Simulation summary

compound & space group & case & functional & remark & result \\
\hline
5-layer stack of MoS2 in AbA CaC AbA BcB CbC stacking & - & sites labeled bottom to top, uppercase for anions and lowercase for cations & HSE06-D3(BJ) on r2SCAN+rVV10 geometries & not checked against measurements & electrostatic potential step (vacuum above minus below) -53.0 mV; out-of-plane 2D polarization (positive upward) -0.469 pC/m \\
the gas-phase dissociative electron attachment e⁻ + Zr(NMe2)2(OH)2 → Zr(NMe2)2(OH) + OH⁻ & - & - & ωB97M-V//ωB97X-D3(BJ) & not checked against measurements & thermochemical threshold energy at 0 K 3.74 eV \\
wurtzite-structure AlN containing 12.5 at.% magnesium and 12.5 at.% zirconium relative to total cations & - & cell and ions relaxed to zero stress, single Al$_{36}$Mg$_6$Zr$_6$N$_{48}$ SQS cell & HSE06 & the same calculation in r2SCAN+rVV10 missed its lab check & electromechanical coupling kt² 18.1 % \\
bare TiN(100) & - & reaction Ru(tmm)(CO)3 → Ru(tmm)(CO)2* + CO* (Ru(tmm)(CO)3 = tricarbonyl(trimethylenemethane)ruthenium) at a full inhibitor layer of hexafluoroacetylacetone (enol) (bound by Hhfac → C5HO2F6* + ½ H2; 2.8 per nm²), less one molecule per cell,, 1.78 nm² cell, gas at 10 Pa & transition-state theory on r2SCAN+rVV10 & not checked against measurements; its electronic state is in doubt; the inhibitors move aside, over an unknown barrier; the product can fall back, so it assumes a further step that takes 1 s; with estimated vibrations & log10 of the net rate per site in s⁻¹, ignoring competing reactions (150 °C) -16.9; log10 of the net rate per site in s⁻¹, ignoring competing reactions (250 °C) -16.3; log10 of the net rate per site in s⁻¹, ignoring competing reactions (350 °C) -15.8 \\
sinoite (N$_2$OSi$_2$) & - & oxygen divacancy (VO–VO), charge +1, spin 1/2, about Cs symmetry, nucleus: Si with 1 O at 1.63 Å and 3 N at 1.72 to 1.75 Å, 2.99 Å from the atom with the most spin, mean of 2 alike & HSE06 & this charge is never the stable one; the isotropic part lacks core polarization & isotropic ²⁹Si hyperfine coupling a -7.56 MHz; axial ²⁹Si hyperfine coupling b (A∥ = a + 2b) -0.90 MHz \\
amorphous SiO2 with 4.1 OH per nm² & - & bis(ethylcyclopentadienyl)ruthenium adsorbed on a full inhibitor layer of 1,3-diisopropylimidazol-2-ylidene (bound by IiPr + H* → C9H17N2*; 0.7 per nm²), 1.45 nm² cell, gas at 10 Pa & transition-state theory on r2SCAN+rVV10 & not checked against measurements; one patch of a glass that a learned potential made; the slab has a lower form; with estimated vibrations & log10 of the equilibrium fractional coverage by the intact molecule, ignoring reactions (250 °C) -6.4 \\
gas-phase reaction SnF4(NMe3) → SnF4 + NMe3 & - & - & ωB97M-V//PBE0-D3(BJ) & not checked against measurements & bond dissociation enthalpy at 298 K 141.3 kJ/mol; Gibbs energy of reaction at 298 K and 1 bar 91 kJ/mol; Gibbs energy of reaction at 500 K and 1 bar 56 kJ/mol; Gibbs energy of reaction at 700 K and 1 bar 21 kJ/mol \\
InGaZnO$_4$ in the amorphous state & - & O atom (neighbours Ga at 1.97 Å (which has 5 O), In at 2.06 Å (5 O), Ga at 2.17 Å (5 O), In at 2.22 Å (6 O)), non-defective cell, melt-quench realization 8, spectrum broadened by 1 eV, photon energies calibrated using the experimental ZnO peak & r2SCAN with a full core hole & not checked against measurements; a learned potential made the glass & peak cross-section of the O K-edge absorption (1st of 3 peaks) 1.44 Mb; peak cross-section of the O K-edge absorption (2nd of 3 peaks) 0.53 Mb; peak cross-section of the O K-edge absorption (3rd of 3 peaks) 0.72 Mb \\
the gas-phase reaction Ir(thd)(chd) → Ir(chd) + thd & - & chd: 1,3-cyclohexadiene, thd: 2,2,6,6-tetramethyl-3,5-heptanedionato & a collision-limit estimate on PBE0-D3(BJ) & not checked against measurements & log10 of an upper bound on the high-pressure rate constant in s⁻¹ (200 °C) -33.3; log10 of an upper bound on the high-pressure rate constant in s⁻¹ (300 °C) -23.6; log10 of an upper bound on the high-pressure rate constant in s⁻¹ (400 °C) -16.8 \\
diffusion of the interstitial C along the Σ5 (310)[001] symmetric tilt grain boundary in CsCl-type NiAl & - & - & PBEsol & not checked against measurements & segregation energy from the same defect in bulk NiAl (negative if bound) -1.95 eV \\
rutile cell of 8 TiO$_2$ formula units in which zirconium replaces 1 of the titanium atoms & - & epitaxial (110) film fully strained on SnO$_2$, monoclinic Cm phase & r2SCAN+rVV10 & not checked against measurements; functionals give different space groups; for one orientation of the dopants & computed band gap 2.58 eV \\
the aqueous cleavage of the Si-O bond of Si(OH)-O at a corner of the prism Si6O9, on the edge between its two triangles, whose other corners bear H (a cluster model of SiO2) by HF & - & 3 further explicit waters, etchant at 1 mol/L, associative path & ωB97M-V/C-PCM//B3LYP-D4 & this method missed its lab check & Gibbs energy of the product complex relative to the separated reactants (25 °C) 12.7 kJ/mol \\
oxygen interstitial in an amorphous HfO$_2$ capacitor stack with W(110) electrodes & - & 3.4 angstrom beneath interface no. 1 within the electrode, 8.8×10¹³ per square centimetre & r²SCAN & one site in one model & length of the O atom's shortest bond, to W 1.96 Å; Bader charge of the O atom -1.34 e \\
conversion of Y(OH)$_2$(OY(OH)$_2$(H$_2$O))(H$_2$O) into Y(OH)$_2$(OOH)(H$_2$O) and Y(OH)$_3$(H$_2$O) by reaction with H$_2$O$_2$ in water & - & in pure water, 1 M undissociated molecules, continuum solvation only & ωB97M-V/C-PCM//B3LYP-D4 & checked against only a few measurements & Gibbs energy of reaction at 25 °C 32.7 kJ/mol \\
hydroxylated monoclinic HfO$_2$(-111) with 2.3×10¹⁴ cm⁻² terminal and 2.3×10¹⁴ cm⁻² bridging OH groups & - & reaction OH* + CF3COOH → O2CCF3* + H2O (surface group's replacement), slab model with a 1.31 nm² lateral cell & rev-vdW-DF2//r2SCAN+rVV10 & not checked against measurements; a more strongly bound state lies off this path & adsorption energy before reaction (negative if bound) -0.72 eV \\
amorphous In-Ga-Zn oxide (In:Ga:Zn = 4:2:3) & - & Ga atom (neighbours O at 1.81, 1.83 and 1.85 Å; H at 1.64 Å; nearest metal Ga at 2.99 Å; 1.63 Å from the defect) at an O vacancy holding one H (charge +1; as H on metal; the missing O was bonded to 2 In and 1 Ga; nearest metals Ga at 1.6 Å, In at 2.1 Å, In at 2.9 Å, In at 3.1 Å and Ga at 3.2 Å) & r2SCAN ΔSCF & not checked against measurements; a learned potential made the glass; without the cell's charged background, about 0.2 eV higher per unit of positive charge & core-level Ga 2p binding-energy shift (relative to its element's mean in the defect-free film) 0.17 eV \\
Cu & Fm-3m & Ta-Cl pair (Ta on Cu's site and Cl on Cu's site), 108-site supercell & RPBE on rescaled r2SCAN geometries & the same calculation in r2SCAN missed its lab check on indium's pairs in Cu and Ag; the interaction reaches far, so further shells and periodic images may matter & binding energy (of the most stable configuration found, positive if they attract) 0.129 eV \\
lone palladium atom on a free-standing one-layer GaS membrane with one missing S atom in the top face & - & - & r2SCAN+rVV10 & this method missed its lab check & binding energy (at its deepest site, against the free atom, positive if bound) 5.06 eV; energy relative to the free atom (at the transition state for passing through) -1.99 eV; energy relative to bulk Pd (at its deepest site) -0.62 eV; energy relative to bulk Pd (at the transition state for passing through) 2.45 eV; energy relative to an adatom on the pristine sheet (at its deepest site) -2.80 eV; energy relative to an adatom on the pristine sheet (at the transition state for passing through) 0.28 eV \\
RuAl(110) (clean surface) & - & Cl atom (bonded to Al and 2 Ru of the surface) of reacted MoOCl4 (split into Cl3MoO (on Al and Ru) and Cl (on Al and Ru)), adsorbed at an areal density of 1.00/nm² & r2SCAN+rVV10 & other products may be lower & bond length Cl-Al (to the surface) 2.40 Å; shortest bond length Cl-Ru (to the surface) 2.47 Å; longest bond length Cl-Ru (to the surface) 2.50 Å; height above the adsorbate-free surface's top heavy atom 1.9 Å \\
cubic Mo & Im-3m, No. 229 & stretched along [100], otherwise unconstrained & r²SCAN & - & strain energy (at 1% tensile strain) 1.9 meV/atom; strain energy (at 2.5% tensile strain) 11.8 meV/atom; strain energy (at 5% tensile strain) 45.1 meV/atom; strain energy (at 7.5% tensile strain) 96.0 meV/atom; strain energy (at 10% tensile strain) 159.5 meV/atom; strain energy (at 12.5% tensile strain) 230.3 meV/atom \\
wurtzite Al0.67Sc0.33N with C on 4.17% of the anion sites and O on 4.17% of the anion sites & - & stress-free, one quasi-random Al32Sc16C2N44O2 cell & r2SCAN+rVV10 & - & mean Bader charge of Al 2.49 e; mean Bader charge of Sc 1.89 e; mean Bader charge of N -2.29 e; mean Bader charge of O -1.57 e; mean Bader charge of C -2.93 e \\
perovskite modification of LaScO$_3$ & - & P21/c phase, (111) film, biaxial strain of +2%, a ≤ b ≤ c in pseudocubic notation & LDA & the same calculation in r2SCAN+rVV10 missed its lab check; r2SCAN+rVV10 missed a lab check of how strain shifts anatase's soft mode & soft-mode frequency along a 158 cm-1; soft-mode frequency along b 158 cm-1; soft-mode frequency along c 133 cm-1; soft-mode share of the ionic permittivity along a 0.25; soft-mode share of the ionic permittivity along b 0.25; soft-mode share of the ionic permittivity along c 0.55 \\
4H-CSi & - & Pt-on-C substitution (PtC), 4H structure, k site of the C sublattice, defect charge +2, 1e20 defects per cm³, phonon-carrier scattering excluded, isotropic average & HSE06 (partly with r2SCAN force constants) + T-matrix and Boltzmann transport & the same calculation in r2SCAN missed its lab check on dopants that give free carriers; the defect's scattering is probably a little low; from a small supercell, whose images affect the defect strongly & lattice thermal conductivity at 200 K 152 W/(m K); lattice thermal conductivity at 400 K 101 W/(m K); lattice thermal conductivity at 600 K 77.9 W/(m K) \\
InGaZnO$_4$ (R3m) containing 3.1×10²¹ cm⁻³ of Lu_Ga defects (25% of Ga sites) & - & Ga and Zn ordered into separate layers, periodic impurities in the neutral charge state, lattice vectors from r2SCAN before doping, SOC off & LAK on r2SCAN geometries & not checked against measurements & band velocity relative to the undoped band's (corrected for the array's band folding, conduction band, at the level that one electron per dopant would reach) 1.03; spectral weight kept by the unfolded band (conduction band, at the level that one electron per dopant would reach) 91 %; share of the band on Lu (conduction band, at the level that one electron per dopant would reach) 2.2 %; share of the band on the replaced atom before doping (conduction band, at the level that one electron per dopant would reach) 4.5 % \\
monoclinic Al$_3$N$_4$Y & Cm, No. 8 & Mo-on-Y substitution (MoY), alloy with ordered site occupancies & DD-RSH-CAM & - & highest stable charge 3 e; lowest stable charge -1 e \\
alpha-O$_2$Te & P4$_1$2$_1$2, No. 92 & H at an interstitial site (H$_\text{i}$) & DD-RSH-CAM & - & distance from the H atom to its nearest neighbour, O (charge +1) 0.95 Å; distance from the H atom to its nearest neighbour, O (charge -1) 0.98 Å \\
third intermediate in the aqueous cleavage of the Si-N bond of SiF3-NHSiH3 (a cluster model of silicon nitride) by acetic acid & - & 3 further explicit waters, etchant at 1 mol/L, associative path; at this point: adduct & B3LYP-D4/C-PCM & - & Si-N distance (bond to the leaving group) 1.953 Å; Si-O distance (new bond) 1.645 Å; angle between the new bond and the bond to the leaving group 88 degrees \\
diamond cubic Si & - & F-Au pair (F$_\text{i}$–Au$_\text{Si}$), spin-polarized, total moment 1 μB at charge state +1 and 2 μB at charge state 0 & HSE06 & it has rearranged away from the named sites; the spin is unsure; such values missed their lab check & emission width at 0 K (electron capture at charge +1) 0.08 eV; emission width at 0 K (hole capture at charge 0) 0.09 eV \\
(-201) slab in vacuum with 8 cation layers cleaved from bulk θ-Al$_2$O$_3$ (space group C2/m) & - & bare slab, Miller indices for a 11.8 × 2.9 × 5.6 Å cell & r2SCAN+rVV10 & not checked against measurements; the k-mesh can miss a band edge & electron affinity (from the bulk band edge, mean of both faces) 2.73 eV \\
β-N$_4$Si$_3$ & - & O-Al pair (O$_\text{i}$–Al$_\text{Si}$), charge 0, spin 1/2, about C1 symmetry, nucleus: O with 1 N at 1.44 Å and 1 Al at 1.99 Å, part of the defect and with the most spin & r2SCAN on HSE06 geometries & - & quadrupole coupling eQVzz/h of ¹⁷O 13.7 MHz; net spin on the atom (in its Voronoi cell) 0.418 electrons \\
gaseous AlHF & - & name: fluorohydridoaluminium & ωB97M-V without VV10//ωB97X-D3(BJ) & - & dipole moment 1.74 D \\
non-polar orthorhombic (Pbcn) Hf0.5Zr0.5O2 with Al on 3.12% of the cation sites and F on 1.56% of the anion sites & - & stress-free, one quasi-random Zr16Hf15AlO63F cell & r2SCAN+rVV10 & not checked against measurements & shortest edge of the pseudocubic cell 4.944 Å; middle edge of the pseudocubic cell 5.187 Å; longest edge of the pseudocubic cell 5.669 Å \\